| formula | case | method | remark | ¹⁷O C_Q [MHz] | η$_Q$ |
|---|---|---|---|---|---|
| low-density amorphous structure of InGaZnO$_4$ at 5.53 grams per cubic centimetre | O atom (neighbours Ga at 1.92 Å (which has 4 O), Zn at 1.97 Å (4 O), Zn at 2.01 Å (4 O), In at 2.26 Å (6 O); 2.45 Å from the defect) at an O vacancy holding one H (charge -1; as H on metal; the missing O was bonded to 1 In and 2 Zn; nearest metals Zn at 1.2 Å, In at 1.9 Å, Zn at 2.1 Å, Ga at 3.1 Å and Zn at 3.7 Å) | r2SCAN | such values missed their lab check; a learned potential made the glass; metals trap two of the electrons, and in HSE06 such forms are almost never as stable as charge +1; includes a lasting rearrangement of the glass | 2.51 | 0.36 |
| indium zinc oxide (amorphous, 1 In per 5 Zn) | O atom (bonded to 4 Zn; 2.66 Å from the defect) at interstitial H (charge -1; as H on metal; nearest metals Zn at 1.7 Å, Zn at 1.7 Å, In at 2.7 Å, In at 3.0 Å and Zn at 3.0 Å) | r2SCAN | such values missed their lab check; a learned potential made the glass; usually not the lowest form at this charge | 3.20 | 0.51 |